Computed values

Mn2PtO6 (Pnnm) was studied in r2SCAN+U, where its largest atomic moment equals 2.54 μB, its magnetisation equals 0.00 T and its lead of parallel spins over the best other order equals -25.3 meV per magnetic atom.

Within r²SCAN, V3Co2SiO (Fd-3m) is found to have a largest atomic moment of 1.24 μB, a magnetisation of 0.62 T, a size of the spin polarisation at Fermi level of 96 % and a lead of parallel spins over the best other order of 50 meV per magnetic atom.

Within r2SCAN+rVV10, Th5OsTe4 (P4/m) (remark: the magnetic order is undecided) is found to have a largest atomic moment of 0.33 μB, a magnetisation of 0.10 T and a size of the spin polarisation at Fermi level of 10 %.

Within r2SCAN+U, NaPb2Mn2V3O12 (C2/c) is found to have a largest atomic moment of 4.12 μB, a magnetisation of 0.00 T and a lead of parallel spins over the best other order of -6 meV per magnetic atom.

Within r2SCAN+U, Ta2V4O9 (P-1) is found to have a largest atomic moment of 2.09 μB, a magnetisation of 0.00 T and a lead of parallel spins over the best other order of -217 meV per magnetic atom.

FeRu2Al4Si (P4/mmm) was studied in r²SCAN, where its largest atomic moment equals 0.93 μB, its magnetisation equals 0.00 T, its size of the spin polarisation at Fermi level equals 0.00 % and its lead of parallel spins over the best other order equals -18 meV per magnetic atom.

Within r2SCAN+U, Li3Ag4Fe2Cr3O16 (Cm) is found to have a largest atomic moment of 3.79 μB, a magnetisation of 0.04 T and a lead of parallel spins over the best other order of -167.8 meV per magnetic atom.

Within r²SCAN, Ba3SrCa4 (Im-3m) is found to have a largest atomic moment of 0.02 μB, a magnetisation of 0.01 T, a size of the spin polarisation at Fermi level of 8 % and a lead of parallel spins over the best other order of 31 meV per magnetic atom.

VNiB3 (Cmcm) was studied in r²SCAN (remark: the magnetic order is undecided), where its largest atomic moment equals 0.17 μB, its magnetisation equals 0.00 T, its size of the spin polarisation at Fermi level equals 0.00 % and its lead of parallel spins over the best other order equals -1 meV per magnetic atom.

TiSiSe3 (C2/m) was studied in r2SCAN+rVV10, where its largest atomic moment equals 0.74 μB, its magnetisation equals 0.00 T and its lead of parallel spins over the best other order equals -29.8 meV per magnetic atom.

spinel LiV2O4 was studied in r²SCAN, where its largest atomic moment equals 1.17 μB, its magnetisation equals 0.51 T, its size of the spin polarisation at Fermi level equals 99 % and its lead of parallel spins over the best other order equals 8 meV per magnetic atom.

Within r²SCAN, BaSrV2O6 (P63/mmc) is found to have a largest atomic moment of 0.82 μB, a magnetisation of 0.19 T, a size of the spin polarisation at Fermi level of 100 % and a lead of parallel spins over the best other order of 32 meV per magnetic atom.